Computed values

Within LAK on r2SCAN geometries, interstitial H (charge 0; as H on metal; nearest metals Zn at 1.9 Å, Ga at 2.7 Å, Ga at 3.0 Å, Ga at 3.2 Å and Zn at 3.4 Å) in amorphous mixed oxide of indium, gallium and zinc in the atomic proportions 1:2:1 (remark: not checked against measurements; a learned potential made the glass; the structure isn't a minimum in HSE06; this form is never the stable one in HSE06) is found to have a standard deviation of the whole ESR pattern from In, Ga and H hyperfine splittings of 20.8 mT, a standard deviation of the whole ESR pattern from In, Ga and H hyperfine splittings (without the nucleus that adds most) of 2.3 mT and a participation ratio of the spin (as a share of a cell of about 170 atoms) of 0.019.